| crystal | symmetry | system | functional | computed band gap after filling with lithium [eV] |
|---|---|---|---|---|
| triclinic BeV$_{2}$O$_{6}$ (beryllium vanadium oxide) | P$\bar{1}$ | element: Li | r²SCAN+U | 1.63 |
| triclinic GeV$_{2}$MoO$_{10}$ | P$\bar{1}$ | - | r²SCAN+U | 1.49 |